DFT results

Formula & Case & Theory & Remark & Result \\
\hline
amorphous In-Ga-Zn oxide (In:Ga:Zn = 2:1:3) & O atom (bonded to 1 Ga and 3 Zn; 3.05 Å from the defect) at an O vacancy holding one H (charge -1; as H on metal; the missing O was bonded to 1 In and 2 Zn; nearest metals Zn at 1.2 Å, In at 1.8 Å, Zn at 2.0 Å, Zn at 3.2 Å and Zn at 3.3 Å) & LAK on r2SCAN geometries & such values missed their lab check; a learned potential made the glass; it may ionize in a larger cell; metals trap two of the electrons, and in HSE06 such forms are almost never as stable as charge +1; the sign means little, as η is near 1 & ¹⁷O C_Q 2.37 MHz \\
amorphous InGaZnO₄ generated with a cooling rate of 3 K/ps & O atom (bonded to 1 In and 3 Zn; 3.63 Å from the defect) at an O vacancy (charge +2; the missing O was bonded to 1 Ga and 2 Zn; nearest metals Zn at 2.2 Å, Ga at 2.7 Å, Zn at 2.8 Å, Zn at 3.0 Å and Ga at 3.5 Å) & LAK on r2SCAN geometries & such values missed their lab check; a learned potential made the glass; includes a lasting rearrangement of the glass & ¹⁷O C_Q 2.22 MHz \\
amorphous In-Zn oxide (In:Zn = 2:1) & O atom (bonded to 1 In and 2 Zn; to 1 In and 3 Zn without the defect; 3.54 Å from the defect) at an O vacancy holding one H (charge +1; as H on metal; the missing O was bonded to 2 In and 1 Zn; nearest metals Zn at 1.8 Å, In at 2.1 Å, In at 2.6 Å, In at 3.7 Å and Zn at 3.8 Å) & DFT (r2SCAN) & such values missed their lab check; a learned potential made the glass; includes a lasting rearrangement of the glass & ¹⁷O C_Q 2.17 MHz; electric-field-gradient (EFG) asymmetry η 0.75 \\
a-GaZnO (Ga:Zn = 2:1) & O atom (neighbours Ga at 1.88 Å (which has 4 O), Ga at 1.88 Å (4 O), Ga at 2.03 Å (5 O); 3.34 Å from the defect) at an O vacancy (charge 0; the missing O was bonded to 2 Ga and 2 Zn; nearest metals Zn at 2.1 Å, Ga at 2.2 Å, Ga at 2.2 Å, Zn at 2.3 Å and Ga at 3.5 Å) & LAK on r2SCAN geometries & such values missed their lab check; a learned potential made the glass & ¹⁷O C_Q 5.36 MHz; electric-field-gradient (EFG) asymmetry η 0.13 \\
amorphous In-Ga-Zn oxide (In:Ga:Zn = 2:3:1) & O atom (bonded to 1 In and 2 Ga; 3.42 Å from the defect) at an O vacancy holding one H (charge +1; as H on metal; the missing O was bonded to 1 In, 2 Ga and 1 Zn; nearest metals Ga at 1.8 Å, Zn at 2.2 Å, In at 2.4 Å, Ga at 3.1 Å and Zn at 3.5 Å) & LAK on r2SCAN geometries & such values missed their lab check; a learned potential made the glass; includes a lasting rearrangement of the glass & ¹⁷O C_Q 4.90 MHz \\
a-InZnO (In:Zn = 1:1) & O atom (bonded to 2 In and 2 Zn; 2.92 Å from the defect) at an O vacancy (charge +2; the missing O was bonded to 2 In and 2 Zn; nearest metals In at 2.2 Å, Zn at 2.3 Å, Zn at 2.5 Å, In at 2.7 Å and Zn at 2.9 Å) & DFT (r2SCAN) & such values missed their lab check; a learned potential made the glass; includes a lasting rearrangement of the glass & ¹⁷O C_Q -1.97 MHz; electric-field-gradient (EFG) asymmetry η 0.27 \\
a-GaZnO (Ga:Zn = 1:1) & O atom (bonded to 3 Ga; 3.37 Å from the defect) at an O vacancy holding one H (charge +1; as H on metal; the missing O was bonded to 2 Ga and 1 Zn; nearest metals Ga at 1.8 Å, Ga at 1.9 Å, Zn at 2.6 Å, Zn at 2.9 Å and Ga at 3.3 Å) & DFT (r2SCAN) & such values missed their lab check; a learned potential made the glass & ¹⁷O C_Q 5.38 MHz; electric-field-gradient (EFG) asymmetry η 0.25 \\
a-GaZnO (Ga:Zn = 5:1) & O atom (bonded to 3 Ga; 3.28 Å from the defect) at interstitial H (charge -1; as a hydroxyl; nearest metals Zn at 2.5 Å, Ga at 2.5 Å, Ga at 2.5 Å, Ga at 2.6 Å and Ga at 2.8 Å) & DFT (r2SCAN) & such values missed their lab check; a learned potential made the glass; metals trap two of the electrons; includes a lasting rearrangement of the glass & ¹⁷O C_Q 4.45 MHz; electric-field-gradient (EFG) asymmetry η 0.53 \\